Computed values

r²SCAN gives Y₃C₂Cl₂ (R-3m, No. 166) (spin-orbit: if heavy) a logarithmic average phonon frequency ω_log in r2SCAN, including any spin-orbit correction of 27.1 meV and a r2SCAN λ⟨ω²⟩ with spin-orbit correction where applied of 403 meV².

r²SCAN gives ScNb₅C₆ (P-3m1, No. 164) (spin-orbit: if heavy) a logarithmic average phonon frequency ω_log in r2SCAN, including any spin-orbit correction of 26.0 meV, an intrinsic London penetration depth of 52 nm, an intrinsic coherence length ξ_0 (r²SCAN, SOC-corrected where applicable) of 37 nm, a spread of the SC gap Δ(k) over the FS (r2SCAN, incl. any SOC correction) of 34 % and a r2SCAN λ⟨ω²⟩ with spin-orbit correction where applied of 1257 meV².

r²SCAN gives LaRh₃B₂ (P6/mmm, No. 191) (spin-orbit: if heavy) a logarithmic average phonon frequency ω_log in r2SCAN, including any spin-orbit correction of 14.7 meV, a London magnetic penetration depth of the defect-free crystal (r2SCAN plus any SOC correction) of 52 nm, an intrinsic coherence length ξ_0 (r²SCAN, SOC-corrected where applicable) of 63 nm, a spread of the SC gap Δ(k) over the FS (r2SCAN, incl. any SOC correction) of 74 % and a r2SCAN λ⟨ω²⟩ with spin-orbit correction where applied of 530 meV².

r²SCAN gives Sc8O6N (Fm-3m) (spin-orbit: if heavy) a logarithmic average phonon frequency ω_log in r2SCAN, including any spin-orbit correction of 32.4 meV, a London magnetic penetration depth of the defect-free crystal (r2SCAN plus any SOC correction) of 86 nm, an intrinsic coherence length ξ_0 (r²SCAN, SOC-corrected where applicable) of 89 nm, a spread of the SC gap Δ(k) over the FS (r2SCAN, incl. any SOC correction) of 65 %, a r2SCAN λ⟨ω²⟩ with spin-orbit correction where applied of 688 meV² and a thermodynamic critical field H_c at 0 K of 33 mT.